Computed values

| formula | space group | case | theory | result |
|---|---|---|---|---|
| CaSiTeO6 | P312 | at 600 K | r²SCAN | lattice thermal conductivity along the a axis within a single 100 nm grain 6.1 W/(m·K); κ_L ∥ b (within one 100 nm grain) 6.1 W/(m·K); c-axis lattice thermal conductivity of a single 100 nm grain 2.4 W/(m·K) |
| Gd2O3 | Ia-3 | - | r²SCAN | mean linear expansion coefficient α at 1000 K 8.1 ppm/°C; mean linear expansion coefficient α at 1300 K 8.1 ppm/°C |